First-principles data

According to r2SCAN+U, Ca3 Fe4 O24 V6 (P-1, No. 2) has a heat of formation of -2.4 eV atom⁻¹.
At the r2SCAN+U shifted to the HSE06 gap level, Li2Cr3(P2O7)2 (P-1) shows a principal index of refraction at λ = 589 nm with vibration direction 55° from c of 1.65, a refractive index at 589 nm for light polarized at 29° to b of 1.68 and a RI at 589 nm (vibration direction 42° from a) of 1.69.